compound & system & theory & remark & result \\
\hline
formation of C3H5⁻ (allyl anion) and neutral Cu by DEA to gaseous Cu(allyl) & - & ωB97M-V//ωB97X-D3(BJ) & not checked against measurements & thermochemical threshold energy at 0 K 1.31 eV \\
gaseous W(OH)Cl4I & - & ωB97X-D3(BJ) & - & dipole moment 2.00 D \\
gas-phase dissociative electron attachment e⁻ + RuEt(CO)2 → Ru(CO)2 + C2H5⁻ & - & CCSD(T)//ωB97X-D3(BJ) & not checked against measurements & thermochemical threshold energy at 0 K 2.71 eV \\
rutile TiO2 with 3 Sc substituting for Ti and 1 Sc interstitial per 16 formula units & lowest-energy ordering found, stress-free lattice, symmetry P1, ideal rutile axes chosen so that a ≤ b, single domain, mechanically clamped response at 0 K & r²SCAN+rVV10 with PBEsol's Born charges and ε∞ & this method missed its lab check; the rutile cell can't hold a distortion that may lower it; undoped rutile TiO2 comes out much too soft & lowest principal static permittivity 31.7; middle principal static permittivity 52.6; highest principal static permittivity 68.3 \\
P substituting for Co at the coincidence interface of Si-terminated CoSi2(111) with Ta-terminated WC-type TaN(0001) & 1 solute per 0.86 nm², 7:12 surface unit cell match, twist angle 10.9°, TaN strain -2.2% and -2.2% & r2SCAN & this method missed its lab check; an idealized interface, with no sites tried inside the TaN; the conductor would break within itself first & Rice-Wang change in the work of separation per solute atom (negative if embrittling) (solute on the CoSi2 fracture surface) -1.45 eV; change in the work of separation per area (solute on the CoSi2 fracture surface) -0.27 J/m² \\
gas-phase dissociative ionization e⁻ + Si(nBu)F2 → Si(nBu)F + F⁺ + 2 e⁻ & - & ωB97M-V//ωB97X-D3(BJ) & not checked against measurements & thermochemical threshold energy at 0 K 22.47 eV \\
an isolated pair of neutral C and Al atoms & lowest electronic state found, head-on collision, by centre-of-mass energy & scalar-relativistic PBE0 & not checked against measurements & distance of closest approach (at 1000 eV) 0.2804 Å; distance of closest approach (at 3000 eV) 0.1537 Å \\
a-In–Ga–Zn–O with cation ratio In:Ga:Zn = 4:1:1 & In atom (with a share of the trapped electrons; neighbours O at 2.14, 2.24, 2.27 and 2.31 Å; nearest metal Zn at 2.80 Å; 2.67 Å from the defect) at interstitial H (charge -1; as a hydroxyl; nearest metals In at 2.3 Å, Zn at 2.4 Å, In at 2.5 Å, Zn at 2.5 Å and In at 2.7 Å) & LAK on r²SCAN geometries & such values missed their lab check, which had only other elements; a learned potential made the glass; it may ionize in a larger cell; metals trap two of the electrons, and in HSE06 such forms are almost never as stable as charge +1; the sign means little, as η is near 1 & quadrupole coupling C_Q of ¹¹⁵In 224 MHz; field-gradient asymmetry η 0.94 \\
4H-silicon carbide & point defect Os_Si, ground-state configuration in each charge state & DD-r²SCAN & its two charges lie on unlike sites or axes; not checked against measurements & transition level above valence band (+1/0) 1.20 eV; pressure coefficient of the transition level's height above the valence band (+1/0) 4 meV/GPa; pressure coefficient of the transition level's depth below the conduction band (+1/0) -1 meV/GPa \\
aqueous cleavage of the B-O bond of B(OH)2-OSi(OH)3 (a cluster model of borosilicate glass) by water (helped by H2PO4⁻) & 3 added explicit waters, c(etchant) = 1 mol/L, along the associative path & ωB97M-V/SMD//B3LYP-D4 & this method missed its lab check & electronic energy of the reactant complex relative to the separated reactants -61.3 kJ/mol; electronic energy of the first transition state relative to the separated reactants (B-O forms) -39.2 kJ/mol; electronic energy of the first intermediate relative to the separated reactants (adduct) -49.8 kJ/mol; electronic energy of the second transition state relative to the separated reactants (H transfer) -37.6 kJ/mol; electronic energy of the second intermediate relative to the separated reactants (adduct) -39.7 kJ/mol; electronic energy of the third transition state relative to the separated reactants (B-O breaks and H transfer) -25.4 kJ/mol \\
a-In–Ga–Zn–O with cation ratio In:Ga:Zn = 1:1:2 & O atom (bonded to 2 In and 2 Zn; 3.92 Å from the defect) at an O vacancy holding one H (charge -1; as H on metal; the missing O was bonded to 2 Ga and 1 Zn; nearest metals In at 1.8 Å, Zn at 2.1 Å, Ga at 2.7 Å, In at 3.0 Å and Ga at 3.1 Å) & r2SCAN & such values missed their lab check; a learned potential made the glass; it may ionize in a larger cell; metals trap two of the electrons, and in HSE06 such forms are almost never as stable as charge +1 & quadrupole coupling C_Q of ¹⁷O 1.03 MHz; field-gradient asymmetry η 0.51 \\
bare TiN(100) compared with a-Si3N4 terminated by 4.3 NH2 and 4.3 NH groups per nm² & initial uptake of tricarbonyl(2,3-dimethylbutadiene)ruthenium after the inhibitor aniline (100 Pa; a layer with a one-molecule gap in each cell wherever it stays), 10 Pa precursor partial pressure & transition-state theory on optB88-vdW//r²SCAN+rVV10 (no better than guessing on published processes) & r2SCAN+rVV10 missed its lab check on sticking probabilities; first steps on ideal surfaces, not a film's selectivity; one patch of a glass that a learned potential made; the limits are for a further step that takes 1 s or no time; the slab has a lower form; this approach missed its lab check on selectivity; uptake on TiN(100) is rough & lower limit of log10 of the uptake rate on TiN(100) over that on Si3N4 (150 °C) -11.4; lower limit of log10 of the uptake rate on TiN(100) over that on Si3N4 (250 °C) -9.6; lower limit of log10 of the uptake rate on TiN(100) over that on Si3N4 (350 °C) -8.5; upper limit of log10 of the uptake rate on TiN(100) over that on Si3N4 (150 °C) 1.3; upper limit of log10 of the uptake rate on TiN(100) over that on Si3N4 (250 °C) 0.6; upper limit of log10 of the uptake rate on TiN(100) over that on Si3N4 (350 °C) 0.1 \\
pyrrole adsorbed on bare Mo(110) & molecular adsorbate, areal density 0.89 nm⁻² & r²SCAN+rVV10 & this method missed its lab check & adsorption energy (negative if bound) -2.49 eV \\
gas-phase EI fragmentation TaClBr + e⁻ → [TaBr]⁺ + Cl + 2e⁻ & - & r²SCAN-D4//ωB97X-D3(BJ) & not checked against measurements; a ground state's spin is unsure & thermochemical threshold energy at 0 K 12.52 eV \\
the reaction SiH* → H* + Si* on Co(0001) & - & RPBE//rev-vdW-DF2 & the saddle is mainly another motion than the bond's breaking & activation barrier from the adsorbed reactant 0.55 eV \\
Si on C's site near the interface of SiO2 on the polar faces of 4H-SiC & 3.0 Å into the 4H-SiC from interface 2, the C face, (000-1), of 4H-SiC against SiO2, at a site bonded to 4 Si & TASK & one site in one model; one charge is only metastable; includes a wider rearrangement of the stack; the same calculation in HSE06 missed its lab check & transition level above valence band of 4H-SiC (+2/+1) -0.35 eV \\
gas-phase reaction SiCl(CH3)3 + cyclo[OSiH2OSiH2] → Si(CH3)3(OSiH2OSiH2Cl) & second reactant: a molecular model of a siloxane ring of two Si; surface modeled: silica & transition-state theory with Eckart tunneling on ωB97M-V//ωB97X-D3(BJ) & not checked against measurements & log10 of the reaction probability per collision (100 °C, high-pressure limit) -15.0; log10 of the reaction probability per collision (200 °C, high-pressure limit) -13.0; log10 of the reaction probability per collision (300 °C, high-pressure limit) -11.7; log10 of the reaction probability per collision (400 °C, high-pressure limit) -10.7 \\
amorphous TiO2 with 4.1 OH/nm² & reaction Hf(NO3)4 → Hf(NO3)3* + NO3*, at a gas pressure of 10 Pa, in a 1.46 nm² simulation cell & transition-state theory on HSE06-D3(BJ)//r²SCAN+rVV10 & r2SCAN+rVV10 missed its lab check on sticking probabilities; a lower path may exist; one patch of a glass that a learned potential made & log10 of the rate constant of the reaction from the adsorbed state in s⁻¹ (250 °C) 4.7 \\
amorphous SiO2 with 4.1 OH/nm² & band of the bend of OH bonded to Si (mixed with the rock of CH2 bonded to C and N; rock of CH3 bonded to C; the 2nd highest in wavenumber of 3 such; 2 modes per cell) at the reacting site after the step O-H* + Hf(NEtMe)4 → O-Hf(NEtMe)3* + HNEtMe, supercell cross-section 1.5 nm² & r²SCAN+rVV10 & such values missed their lab check in r2SCAN+rVV10; one small patch, and a learned potential made the glass; the product may have lower forms & harmonic wavenumber (intensity-weighted mean) 1164 cm-1 \\
Y/Nb co-doped tetragonal HfO2 (P42/nmc) with 6.25% Y and 6.25% Nb on the cation sites & fully relaxed Hf28Y2Nb2O64 supercell, one special quasi-random structure & PBEsol & the same calculation in r2SCAN+rVV10 missed its lab check & energy relative to the polar Pca21 phase 48.4 meV per formula unit \\
a-InZnO (In:Zn = 1:3) & O atom (bonded to 1 In and 3 Zn; 2.80 Å from the defect) at interstitial H (charge -1; as H on metal; nearest metals Zn at 1.7 Å, Zn at 1.7 Å, Zn at 2.6 Å, In at 3.0 Å and Zn at 3.1 Å) & LAK on r²SCAN geometries & such values missed their lab check; a learned potential made the glass; usually not the lowest form at this charge; includes a lasting rearrangement of the glass & quadrupole coupling C_Q of ¹⁷O 2.57 MHz \\
TiN (100), bare & bis(tert-butylimido)bis(dimethylamido)molybdenum adsorbed on a full inhibitor layer of 3-hexyne (bound by hexyne → C6H9* + ½ H2; 2.8 per nm²), simulation cell cross-section 1.78 nm² & transition-state theory on optB88-vdW//r²SCAN+rVV10 & not checked against measurements; its electronic state is in doubt; with estimated vibrations & log10 of the rate constant of molecular desorption in s⁻¹ (150 °C) 9.4; log10 of the rate constant of molecular desorption in s⁻¹ (250 °C) 11.4; log10 of the rate constant of molecular desorption in s⁻¹ (350 °C) 12.7 \\
oxygen vacancy near the Al2O3/Al0.25Ga0.75N(0001) interface & 4.8 Å deep in a-Al2O3 on Ga-face Al0.25Ga0.75N (0001), interface 1, 3 Al neighbours & HISS & one site in one model; shallow levels aren't counted; a nearby site is lower; a lower state of another sort isn't counted; a lower structure may be missing & stable charge with the Fermi level at the VBM of Al0.25Ga0.75N 2 e; stable charge with the Fermi level at the CBM of Al0.25Ga0.75N 0.00 e \\
the aqueous conversion of [Ni(SO4)(H2O)5] (octahedral, triplet, ligand bound by 1 sulfuryl O) to [Ni(SO4)(H2O)4] (octahedral, triplet, ligand bound by 2 sulfuryl O) & balanced by liquid water; ligand, in any protonation state: sulfate & ωB97M-V/SMD//B3LYP-D4 with no outer waters & not checked against measurements & standard Gibbs energy change at 25 °C 12.0 kJ/mol \\
otherwise H-terminated Si(001)-2×1 & band of the umbrella of GeH3 bonded to Ge (mixed with the umbrella of GeH3 bonded to Si; one mode per cell) at the reacting site after the step Ge2H6(g) → GeH3* + GeH3* (at neighbouring atoms of two dimers in one row (bare Si and bare Ge)), supercell cross-section 2.4 nm² & PBEsol & the product may have lower forms & harmonic wavenumber 725 cm-1 \\
the reaction Ru(PF3)5(g) + 5/3 O3(g) → Ru(s) + 5 POF3(g) & - & CCSD(T) with measured sublimation enthalpies & - & reaction enthalpy at 298 K -15.67 eV \\
vacancy on the O sublattice at the 180° ferroelectric domain wall on (100) in polar orthorhombic (Pca2₁) HfO2 & tetragonal order retained and polar layers in registry across the DW, defect charge 0, site (0.25, 0.25, 0.25) of the nonpolar reference cell, O site coordination 4, 1 defect/51 Å² of DW, DW propagation by intra-tetrahedral O displacement & HSE06 on r²SCAN+rVV10 geometries & not checked against measurements; depends on the cell's width & barrier for the same area of wall without the defect 0.337 eV \\
BPSG oxide with atomic ratios B/Si = 3/14 and P/Si = 2/14 (simulation cell Si28B6P4O75) & reaction P=O + HF → P(F)-OH of one molecule with one P=O bond, at one 1.45 Å bond picked as typical, with the attacked P bonded to O at 1.45, O at 1.57, O at 1.57 and O at 1.58 Å, and the double bond's O to P at 1.45 Å, the 1st of 2 such & r²SCAN on r²SCAN+rVV10 geometries & the same calculation in r2SCAN+rVV10 missed its lab check on reaction energies; the glass is a bond-switching model & reaction energy (from the free gas and the empty glass, negative if favourable) -0.07 eV \\
a-In–Ga–Zn–O with cation ratio In:Ga:Zn = 2:1:2 & Ga atom (bonded to 4 O; 3.39 Å from the defect) at an O vacancy holding one H (charge -1; as H on metal; the missing O was bonded to 3 In and 1 Ga; nearest metals Ga at 1.6 Å, In at 2.2 Å, In at 2.4 Å, In at 2.5 Å and Ga at 3.4 Å) & LAK on r²SCAN geometries & such values missed their lab check; a learned potential made the glass; the structure isn't a minimum in HSE06; it may ionize in a larger cell; metals trap two of the electrons, and in HSE06 such forms are almost never as stable as charge +1; the sign means little, as η is near 1 & quadrupole coupling C_Q of ⁷¹Ga -16.9 MHz \\
SiBr3(ads) → SiBr2(ads) + Br(ads) on the W(110) surface & - & harmonic transition-state theory on r²SCAN+rVV10//rev-vdW-DF2 & the same calculation in rev-vdW-DF2 missed its lab check on barriers; a reactant or product has no intact minimum; further bonds break past the saddle & log10 of the forward rate constant in s⁻¹ (200 °C) 12.3; log10 of the forward rate constant in s⁻¹ (300 °C) 12.3; log10 of the forward rate constant in s⁻¹ (400 °C) 12.3 \\
amorphous In-Zn oxide (In:Zn = 1:5) & O atom (of a hydroxyl; neighbours Zn at 2.04 Å (which has 5 O), In at 2.14 Å (5 O), Zn at 2.14 Å (4 O); H at 1.017 Å; 1.02 Å from the defect) at interstitial H (charge -1; as a hydroxyl; nearest metals Zn at 2.3 Å, Zn at 2.3 Å, In at 2.5 Å, Zn at 2.6 Å and Zn at 2.6 Å) & r2SCAN & such values missed their lab check; a learned potential made the glass; it may ionize in a larger cell; metals trap two of the electrons, and in HSE06 such forms are almost never as stable as charge +1; includes a lasting rearrangement of the glass; the sign means little, as η is near 1 & quadrupole coupling C_Q of ¹⁷O -3.17 MHz; field-gradient asymmetry η 0.85 \\
Al(C2H5)2Cl adsorbed on Al-terminated γ-TiAl(110) & - & rev-vdW-DF2 & some starts fell apart, so it may be short-lived & shortest bond from adsorbate Al to surface Al 2.65 Å; shortest bond from adsorbate Al to surface Ti 2.79 Å; shortest bond from adsorbate C to surface Al 2.14 Å; shortest bond from adsorbate Cl to surface Al 2.37 Å; longest Al-C bond length within the adsorbate 2.35 Å; C-C bond length within the adsorbate 1.53 Å \\